Calculated properties

Formula	Symmetry	Case	Method	Result
Sn2Cu2Ni	P-6m2	-	LDA	mean density of states in a window of roughly ±0.2 eV centred on EF 0.279 states/eV per atom
GaNiPdTi	F-43m	-	r²SCAN	lattice constant a 6.042 Å; mass per unit volume 8.514 g/cc; nearest-neighbor distance averaged over all atoms 2.616 Å
InAcF6	R-3m	external pressure of 8 GPa	optB86b-vdW	V/N 13.2 Å^3/atom
MoAlB4	Immm	-	HSE06	calculated energy gap 0.00 eV